DFT results

## Hf4CN (space group I-4m2), -2.25% biaxial strain in the (001) plane
PBEsol results
out-of-plane strain ε_⊥ for the (001) orientation: 1.486 %

## PtCu3Al4 (space group P4/mmm), (001) biaxial strain, ε = +1.5%
PBEsol results
out-of-plane strain ε_⊥ for the (001) orientation: -1.683 %

## Zr3GeO8 (space group I-42m), +2.4% biaxial strain in the (001) plane
PBEsol results
out-of-plane strain ε_⊥ for the (001) orientation: -1.521 %

## Sr2TiNbO6 (space group I4/m), -1.5% biaxial strain in the (001) plane
PBEsol results
out-of-plane strain ε_⊥ for the (001) orientation: 1.024 %

## CaMnFeP2 (space group I-4m2), +1% biaxial strain in the (001) plane
PBEsol results
out-of-plane strain ε_⊥ for the (001) orientation: -0.923 %

## Cu2CdSiSe4 (space group I-4), (001) biaxial strain, ε = -1.2%
PBEsol results
out-of-plane strain ε_⊥ for the (001) orientation: 1.580 %

## CsAgO (space group I4/mmm), (001) biaxial strain, ε = -1%
PBE results
out-of-plane strain ε_⊥ for the (001) orientation: 0.737 %

## Hf3ZrO8 (space group P-42m), (001) biaxial strain, ε = -3.6%
PBEsol results
out-of-plane strain ε_⊥ for the (001) orientation: 1.933 %

## In2GaAs3 (space group I-4m2), (001) biaxial strain, ε = -2.4%
PBE results
out-of-plane strain ε_⊥ for the (001) orientation: 2.353 %

## Ta2NbMo2C5 (space group I4/mmm), (001) biaxial strain, ε = -1%
PBE results
out-of-plane strain ε_⊥ for the (001) orientation: 0.397 %

## tetragonal potassium hexabromostannate, (001) biaxial strain, ε = -2.4%
PBE results
out-of-plane strain ε_⊥ for the (001) orientation: 2.254 %

## In5Sb3As2 (space group I-4m2), (001) biaxial strain, ε = -1.5%
PBE results
out-of-plane strain ε_⊥ for the (001) orientation: 1.564 %

## SnGeSi14 (space group P-42m), +1.6% biaxial strain in the (001) plane
PBE results
out-of-plane strain ε_⊥ for the (001) orientation: -1.206 %

## Mg2SnSiN4 (space group I-4), (001) biaxial strain, ε = -2%
PBEsol results
out-of-plane strain ε_⊥ for the (001) orientation: 2.702 %

## PbZrO3 (lead zirconate) (space group P4mm), (001) biaxial strain, ε = -1.5%
PBE results
out-of-plane strain ε_⊥ for the (001) orientation: 2.404 %

## AgIn (space group P4/mmm), +2.4% biaxial strain in the (001) plane
LDA results
out-of-plane strain ε_⊥ for the (001) orientation: -2.833 %

## Sc6HgAlC2 (space group P4/mmm), (001) biaxial strain, ε = -1.5%
PBEsol results
out-of-plane strain ε_⊥ for the (001) orientation: 0.701 %

## SrCaTi2O6 (space group I-42m), -1.2% biaxial strain in the (001) plane
r2SCAN results
out-of-plane strain ε_⊥ for the (001) orientation: 0.850 %

## Cs2ClBr (space group P4mm), (001) biaxial strain, ε = -0.5%
PBE results
out-of-plane strain ε_⊥ for the (001) orientation: 0.187 %

## Mg3Ag13 (space group P4mm), (001) biaxial strain, ε = -2%
PBEsol results
out-of-plane strain ε_⊥ for the (001) orientation: 2.603 %

## Hf2ZrTiO8 (space group P-42m), -1.5% biaxial strain in the (001) plane
LDA results
out-of-plane strain ε_⊥ for the (001) orientation: 1.069 %

## CoCuAl3 (space group I4mm), (001) biaxial strain, ε = -1%
PBEsol results
out-of-plane strain ε_⊥ for the (001) orientation: 1.401 %

## ScCu2 (space group I4/mmm), -0.8% biaxial strain in the (001) plane
PBE results
out-of-plane strain ε_⊥ for the (001) orientation: 0.776 %

## RhCuAl2 (space group P4mm), -2% biaxial strain in the (001) plane
PBE results
remark: doubtful
out-of-plane strain ε_⊥ for the (001) orientation: 1.781 %

## tetragonal lithium indium oxide, (001) biaxial strain, ε = +1.2%
PBE results
out-of-plane strain ε_⊥ for the (001) orientation: -2.003 %

## Fe2CoPd (space group P4/mmm), -2.4% biaxial strain in the (001) plane
PBE results
out-of-plane strain ε_⊥ for the (001) orientation: 3.106 %

## MgScS2I (space group I-4m2), (001) biaxial strain, ε = -1.5%
r2SCAN results
out-of-plane strain ε_⊥ for the (001) orientation: 1.550 %

## V6PtPd (space group P4/mmm), (001) biaxial strain, ε = -1%
PBE results
out-of-plane strain ε_⊥ for the (001) orientation: 1.514 %

## Ag5CuSn2 (space group Pm), (001) biaxial strain, ε = +2%
PBE results
remark: doubtful
out-of-plane strain ε_⊥ for the (001) orientation: -1.995 %

## In2AsP (space group P-4m2), (001) biaxial strain, ε = +2.4%
PBEsol results
out-of-plane strain ε_⊥ for the (001) orientation: -2.709 %

## YSi2NbO8 (space group I-4), (001) biaxial strain, ε = -2.4%
PBE results
out-of-plane strain ε_⊥ for the (001) orientation: 2.557 %

## HfZrO4 (HZO) (space group P-4m2), (001) biaxial strain, ε = +0.5%
PBEsol results
out-of-plane strain ε_⊥ for the (001) orientation: -0.204 %